First-principles data

MEAM (force field) run on Co4Cu in #166 (remark: without LO-TO splitting) finished: highest Γ-point phonon frequency = 262 cm⁻¹
PBEsol run on Pb4SnS4Se in #44 (remark: without LO-TO splitting) finished: highest Γ-point phonon frequency = 224 cm⁻¹